Simulation summary

- NaYVO$_4$F in C2/m: r2SCAN VB1–VB2 splitting 0.00 eV
- Ta$_2$V$_3$Ge in R-3m: r2SCAN Fermi-level DOS projected onto Ta 5d orbitals (per eV per Ta atom) 0.58, Fermi-level DOS projected onto V 3d orbitals (per eV per V atom) 1.01, Fermi-level DOS projected onto Ge 4s orbitals (per eV per Ge atom) 0.024, Fermi-level DOS projected onto Ge 4p orbitals (per eV per Ge atom) 0.12